Calculated properties

- MoOI$_{2}$ adsorbed on Si-precovered Mo(110) with 14.3 Si atoms per nm², 1.12 nm² cell: rev-vdW-DF2 (remark: this method missed its lab check on clean surfaces; the surface itself rearranges) adsorbate binding energy (negative = attractive) -3.77 eV
- a-Al$_{2}$O$_{3}$ functionalized with OH at 7.2 groups/nm², O atom (bonded to O and Al of the surface; accepting an H bond from O) of adsorbed atomic O, coverage 0.90 per nm²: r2SCAN ΔSCF on r2SCAN+rVV10 geometries (remark: not checked against measurements; one small patch, and a learned potential made the glass; the surface is metastable, as it has a lower form; at best metastable, as a reacted form is lower; a bond of the surface opens) O 1s XPS shift due to initial-state effects, relative to O with 2 bonded H neighbors in H$_{2}$O vapor 1.05 eV
- AlN(0001) with 3/4 ML NH$_{2}$ and 1/4 ML NH$_{3}$ on the top-layer Al atoms, (ethylcyclopentadienyl)(pyrrolyl)ruthenium adsorbed, 1.00 nm² cell: optB88-vdW//r2SCAN+rVV10 (remark: not checked against measurements; the polar slab has an unscreened field) energy of molecular adsorption, with negative values meaning bound -0.96 eV
- a-InGaZnO$_{4}$, O atom (bonded to 1 In, 1 Ga and 1 Zn; 2.88 Å from the defect) at interstitial H (charge -1; as H on metal; nearest metals Ga at 1.6 Å, Zn at 1.8 Å, Ga at 2.9 Å, In at 3.0 Å and Ga at 3.2 Å): LAK on r2SCAN geometries (remark: such values missed their lab check; a learned potential made the glass; usually not the lowest form at this charge; the sign means little, as η is near 1) ¹⁷O NMR quadrupolar coupling parameter C_Q -3.56 MHz
- HfO2/SiO2 on Si(001) (model 2), O atom (bonded to 1 Si at 1.62 Å and 2 Hf at 2.18 to 2.31 Å; 0.1 Å into the amorphous SiO2 from the SiO2/HfO2 interface nearest the channel's lower face) in a stack: r2SCAN ΔSCF on HSE06 geometries (remark: atoms' shifts narrowly missed their lab check; one small model of the interface) O 1s BE shift (vs. mean line inside the a-SiO$_{2}$ on top of the channel) -0.81 eV
- HI adsorbed on bare CoSi2(111), ending in a Si-Co-Si trilayer, coverage 0.91 per nm², intact: r2SCAN+rVV10 (remark: at best metastable, as a reacted form is lower in r2SCAN+rVV10) adsorption-induced deformation energy of the surface 0.29 eV, E$_{def}$(adsorbate) 0.02 eV, interaction energy between the deformed adsorbate and the deformed surface -0.76 eV, nonlocal correlation contribution to the adsorption energy (dispersion) -0.25 eV, ΔZPE_ads 0.04 eV, highest harmonic vibrational frequency of the adsorbate 1997 cm^-1
- amorphous HfO2 with 6.7 OH per nm², (cyclopentadienyl)tris(dimethylamido)hafnium adsorbed on a full inhibitor layer of methanethiol (bound by MeSH + OH* → CH3S* + H2O; 3.3 per nm²), less one molecule per cell,, 1.19 nm² cell: transition-state theory on r2SCAN+rVV10 (remark: not checked against measurements; one patch of a glass that a learned potential made; with estimated vibrations) molecular desorption activation energy from the local Arrhenius slope at 250 °C 1.12 eV, log10 A (s⁻¹), molecular desorption, 250 °C 19.1, log10[k$_{des}$,mol (s⁻¹)] at 150 °C 5.7, log10[k$_{des}$,mol (s⁻¹)] at 250 °C 8.3, log10[k$_{des}$,mol (s⁻¹)] at 350 °C 10.0
- a-SiCN:H with 39 at.% H (modeled as Si$_{36}$N$_{22}$C$_{28}$H$_{54}$), reaction Si-H + CH3OH → Si-OCH3 + H2 of one molecule with one Si-H bond, at one 1.49 Å bond picked for a low transition state, with the attacked Si bonded to 1 H, 2 N and 1 C, and the leaving H to 1 Si: PBE0-D3(BJ) on r2SCAN+rVV10 geometries (remark: the same calculation in r2SCAN+rVV10 missed its lab check on reaction energies; the glass is a bond-switching model) net reaction energy (zero at infinitely separated molecule and glass, byproduct evolved as free gas, exothermic negative) -0.97 eV